{"formula": "Au4Ga3Bi3", "sg": "P3m1", "xc": "r²SCAN", "formation enthalpy [eV/atom]": -0.07}
{"formula": "Pd5Ag2Sb", "sg": "I4/mmm", "xc": "SCAN+rVV10", "remark": "doubtful: it includes the strain energy of another functional's geometry", "formation enthalpy [eV/atom]": -0.25}
{"formula": "Pd6CoNi2Sn3", "sg": "C2/m", "xc": "PBEsol", "formation enthalpy [eV/atom]": -0.35}
{"formula": "CaLaPTe", "sg": "R3m", "xc": "r²SCAN", "formation enthalpy [eV/atom]": -1.82}
{"formula": "Ni2Cu2Al3", "sg": "I4mm", "xc": "HSE06", "formation enthalpy [eV/atom]": -0.44}
{"formula": "InTlH6", "sg": "Fm-3m", "xc": "RPA@r2SCAN", "formation enthalpy [eV/atom]": 0.60}
{"formula": "Cu3AsSeS3", "sg": "Ama2", "xc": "MACE-MPA-0 (machine-learned potential)", "formation enthalpy [eV/atom]": -0.19}
{"formula": "MnZnCr3AlSe8", "sg": "R3m", "xc": "PBEsol", "formation enthalpy [eV/atom]": -0.56}
{"formula": "AgLaPt2Al2", "sg": "P-3m1", "xc": "LDA", "remark": "doubtful: it includes the strain energy of another functional's geometry", "formation enthalpy [eV/atom]": -0.86}
{"formula": "TaNi2Mo8", "sg": "C2/m", "xc": "r²SCAN", "formation enthalpy [eV/atom]": 0.13}
{"formula": "Zr3MoC4", "sg": "I4/mmm", "xc": "HSE06", "formation enthalpy [eV/atom]": -0.69}
{"formula": "CrHg3", "sg": "I4/mmm", "xc": "LDA", "remark": "not the ground state", "formation enthalpy [eV/atom]": 0.39}
{"formula": "ScGeNO2", "sg": "I2_12_12_1", "xc": "PBEsol", "formation enthalpy [eV/atom]": -1.86}
{"formula": "MoIr2", "sg": "P6/mmm", "xc": "WC", "remark": "doubtful: it includes the strain energy of another functional's geometry", "formation enthalpy [eV/atom]": -0.08}
{"formula": "GaAl3BAs5", "sg": "R3m", "case": "R3m order with 7% unlike pairs", "xc": "r²SCAN", "formation enthalpy [eV/atom]": -0.35}
{"formula": "Fe2PtPdNi4", "sg": "Pmm2", "xc": "LAK", "remark": "doubtful: it includes the strain energy of another functional's geometry", "formation enthalpy [eV/atom]": -0.15}